{"compound": "interface between a-Si0.7Al0.3O1.85 and GaN", "method": "r²SCAN with hybrid band edges", "remark": "a learned potential made the glass", "hole injection barrier [eV]": 1.79}
{"compound": "Ir3Ti/a-HfO2 interface", "method": "r²SCAN with HSE06 band edges", "remark": "a learned potential made the glass; doubtful", "Schottky barrier Φp [eV]": 3.45}
{"compound": "interface between a-Si0.6Al0.4O1.54N0.17 and GaN", "method": "r²SCAN with hybrid band edges", "remark": "a learned potential made the glass", "hole injection barrier [eV]": 0.775}
{"compound": "Ca3Pt on amorphous ZrO2", "method": "r²SCAN with HSE06 band edges", "remark": "a learned potential made the glass; doubtful", "Schottky barrier Φp [eV]": 4.40}
{"compound": "PtTa on amorphous HfSiO4", "method": "r²SCAN with HSE06 band edges", "remark": "a learned potential made the glass; doubtful", "Schottky barrier Φp [eV]": 4.28}
{"compound": "interface between a-Si2Ta2O9 and GaN", "method": "r²SCAN with hybrid band edges", "remark": "a learned potential made the glass", "hole injection barrier [eV]": 1.74}
{"compound": "Ca3Be/a-HfSiO4 interface", "method": "r²SCAN with HSE06 band edges", "remark": "a learned potential made the glass; doubtful", "Schottky barrier Φp [eV]": 5.16}
{"compound": "Sr/a-SiO2 interface", "method": "r²SCAN with HSE06 band edges", "remark": "a learned potential made the glass; doubtful", "Schottky barrier Φp [eV]": 6.45}